Computed values

Mg3Gd (space group Fm-3m, No. 225) by r²SCAN (remark: not the ground state) => density of electronic states g(E) within roughly 0.4 eV on either side of the Fermi level 0.443 states/eV per atom, spin polarization near EF 5.22 %, highest spin moment of any atom 7.309 Bohr magnetons
Ti4BiSb3 (space group R3) by GGA-PBEsol => density of electronic states g(E) within roughly 0.4 eV on either side of the Fermi level 0.625 states/eV per atom, ΔH_mix relative to TiBi (P213) and TiSb (P213) 6.211 meV/atom
Zr4NiSn (space group P4/mcc) by HSE => density of electronic states g(E) within roughly 0.4 eV on either side of the Fermi level 0.811 states/eV per atom
LuScNi2Ga4 (space group Amm2, No. 38) by optB88-vdW => density of electronic states g(E) within roughly 0.4 eV on either side of the Fermi level 0.424 states/eV per atom
Pt5NiAl9 (space group P3m1), neutral Al vacancy (site 4 of 9), 45-atom cell by optB86b-vdW (remark: doubtful) => density of electronic states g(E) within roughly 0.4 eV on either side of the Fermi level 0.249 states/eV per atom
HfTiSi (space group Pnma, No. 62), neutral Ti interstitial, supercell of 24 atoms by GGA-PBEsol => density of electronic states g(E) within roughly 0.4 eV on either side of the Fermi level 0.885 states/eV per atom
Hf2Zr2TaS10 (space group P-3m1, No. 164), neutral S-site vacancy (site 1 of 5), supercell of 45 atoms by r2SCAN+D3(BJ)-ATM => density of electronic states g(E) within roughly 0.4 eV on either side of the Fermi level 0.321 states/eV per atom
TiVMo6 (space group P4/mmm, No. 123) by GGA-PBEsol => density of electronic states g(E) within roughly 0.4 eV on either side of the Fermi level 0.639 states/eV per atom
LaZnC (space group C2/m), Ga substituting for Zn, 1 in 8 by vdW-DF-C09 => density of electronic states g(E) within roughly 0.4 eV on either side of the Fermi level 0.648 states/eV per atom
Y8CP3Se3 (space group R-3m, No. 166) by SCAN+rVV10 => density of electronic states g(E) within roughly 0.4 eV on either side of the Fermi level 0.450 states/eV per atom
WPt5 (space group R32, No. 155), neutral Pt-site vacancy (next to 10 Pt and 2 W), supercell of 24 atoms by N12-SX => density of electronic states g(E) within roughly 0.4 eV on either side of the Fermi level 0.586 states/eV per atom
PtCuO2 (space group R-3m, No. 166) by optPBE-vdW => density of electronic states g(E) within roughly 0.4 eV on either side of the Fermi level 0.808 states/eV per atom